Simulation summary

## ordered Hf0.5Zr0.5O2 [Pc, #7], lanthanum-vacancy pair (LaHf–VO), polar orthorhombic phase, Hf and Zr in alternate (001) planes, charge 0, spin 1/2, on the O site with 2 Hf and 1 Zr at a mean 2.11 Å, about C1 symmetry, nucleus: O with 2 Hf at 2.08 to 2.33 Å and 2 Zr at 2.17 to 2.23 Å, 2.23 Å from the atom with the most spin
DD-PBE0 on HSE06 geometries results
remark: the sign means little, as η is near 1
¹⁷O nuclear quadrupole coupling e²Qq/h: -0.94 MHz

## A-type La2O3, substitutional iron impurity at the lanthanum site (FeLa), charge +1, spin 3, about Cs symmetry, nucleus: O with 1 Fe at 1.90 Å and 3 La at 2.49 to 2.67 Å, 1.9 Å from the atom with the most spin, mean of 2 alike
HSE06 results
remark: the sign means little, as η is near 1
¹⁷O nuclear quadrupole coupling e²Qq/h: -1.53 MHz
quadrupole asymmetry parameter: 1

## cubic In2O3, nitrogen-titanium pair (NO–TiIn), charge +3, spin 1/2, on the In site with 6 O at a mean 2.19 Å, about C1 symmetry, nucleus: O with 4 In at 2.11 to 2.27 Å, 3.41 Å from the atom with the most spin
r2SCAN on HSE06 geometries results
¹⁷O nuclear quadrupole coupling e²Qq/h: 1.87 MHz
spin density integrated over the atom's Voronoi cell: 0.016 electrons

## sapphire (Al2O3), nitrogen-copper pair (N_O–Cu_i), charge +2, spin 1, about C1 symmetry, nucleus: O with 1 Cu at 1.93 Å and 4 Al at 1.93 to 2.09 Å, 1.93 Å from the atom with the most spin, mean of 2 alike
r2SCAN on HSE06 geometries results
remark: the sign means little, as η is near 1
¹⁷O nuclear quadrupole coupling e²Qq/h: -2.99 MHz

## monoclinic HfO2 [P2_1/c, #14], substitutional iridium impurity at the hafnium site (IrHf), charge -2, spin 1/2, about C1 symmetry, nucleus: O with 1 Ir at 1.99 Å and 3 Hf at 2.11 to 2.25 Å, 1.99 Å from the atom with the most spin
r2SCAN on HSE06 geometries results
remark: this charge is never the stable one
¹⁷O nuclear quadrupole coupling e²Qq/h: -2.45 MHz
spin density integrated over the atom's Voronoi cell: 0.066 electrons

## rutile TiO2 [P4_2/mnm, #136], fluorine-fluorine pair (FO–FO), charge +1, spin 1/2, about C1 symmetry, nucleus: O with 3 Ti at 1.90 to 2.03 Å, 2.03 Å from the atom with the most spin
r2SCAN on HSE06 geometries results
remark: this charge is never the stable one
¹⁷O nuclear quadrupole coupling e²Qq/h: 1.23 MHz
spin density integrated over the atom's Voronoi cell: 0.008 electrons

## h-BN [P6_3/mmc, #194], carbon-oxygen pair (CN–ON), at the measured lattice, charge +1, spin 1/2, about Cs symmetry, nucleus: O with 3 B at 1.47 to 1.50 Å, part of the defect, 2.54 Å from the atom with the most spin
r2SCAN on HSE06 geometries results
¹⁷O nuclear quadrupole coupling e²Qq/h: 4.78 MHz
spin density integrated over the atom's Voronoi cell: 0.007 electrons

## m-ZrO2, substitutional platinum impurity at the zirconium site (PtZr), charge -3, spin 1/2, about C1 symmetry, nucleus: O with 2 Zr at 1.97 to 2.06 Å and 1 Pt at 2.21 Å, 2.21 Å from the atom with the most spin
r2SCAN on HSE06 geometries results
remark: this charge is never the stable one
¹⁷O nuclear quadrupole coupling e²Qq/h: -2.20 MHz
spin density integrated over the atom's Voronoi cell: 0.085 electrons

## alpha-quartz SiO2 [P3221], Zr on Si's site next to interstitial F, charge 0, spin 1/2, about C1 symmetry, nucleus: O with 2 Si at 1.61 Å, 2.42 Å from the atom with the most spin
r2SCAN on HSE06 geometries results
¹⁷O nuclear quadrupole coupling e²Qq/h: -4.07 MHz
spin density integrated over the atom's Voronoi cell: 0.057 electrons

## rutile GeO2 [P4_2/mnm, #136], substitutional gold impurity at the germanium site (AuGe), charge -1, spin 1, about D2h symmetry, nucleus: O with 2 Ge at 1.81 Å and 1 Au at 2.07 Å, 2.07 Å from the atom with the most spin, mean of 2 alike
r2SCAN on HSE06 geometries results
¹⁷O nuclear quadrupole coupling e²Qq/h: 8.22 MHz
spin density integrated over the atom's Voronoi cell: 0.121 electrons

## beta-Ga2O3 [C2/m], Al on Ga's site next to Ti on Ga's site, charge 0, spin 1/2, on the Ga site with 6 O at a mean 2.00 Å and the Ga site with 6 O at a mean 2.00 Å, about C1 symmetry, nucleus: O with 2 Ga at 1.82 to 1.93 Å and 1 Ti at 2.01 Å, 2.01 Å from the atom with the most spin
PBEsol on HSE06 geometries results
remark: the sign means little, as η is near 1
¹⁷O nuclear quadrupole coupling e²Qq/h: -3.60 MHz

## zircon-type HfSiO4, substitutional cobalt impurity at the hafnium site (CoHf), charge -2, spin 3/2, about Cs symmetry, nucleus: O with 1 Si at 1.60 Å and 1 Hf at 2.03 Å, 2.33 Å from the atom with the most spin, mean of 2 alike
r2SCAN on HSE06 geometries results
¹⁷O nuclear quadrupole coupling e²Qq/h: -3.11 MHz
spin density integrated over the atom's Voronoi cell: 0.028 electrons

## ZrSiO4 [I41/amd], N on O's site next to P on Si's site, charge +1, spin 1/2, about Cs symmetry, nucleus: O with 1 Si at 1.63 Å and 2 Zr at 2.12 to 2.32 Å, 2.82 Å from the atom with the most spin, mean of 2 alike
HSE06 results
remark: the sign means little, as η is near 1
¹⁷O nuclear quadrupole coupling e²Qq/h: -2.75 MHz
quadrupole asymmetry parameter: 0.96

## periclase (MgO), sodium-vacancy pair (NaMg–VO), charge 0, spin 1/2, about C4v symmetry, nucleus: O with 6 Mg at 2.09 to 2.11 Å, 4.66 Å from the atom with the most spin, mean of 4 alike
r2SCAN on HSE06 geometries results
¹⁷O nuclear quadrupole coupling e²Qq/h: -0.05 MHz
spin density integrated over the atom's Voronoi cell: 0.001 electrons

## cubic Y2O3, fluorine-fluorine pair (FO–FO), charge +1, spin 1/2, about C1 symmetry, nucleus: O with 4 Y at 2.21 to 2.30 Å, 4.66 Å from the atom with the most spin
r2SCAN on HSE06 geometries results
remark: this charge is never the stable one; the sign means little, as η is near 1
¹⁷O nuclear quadrupole coupling e²Qq/h: 1.10 MHz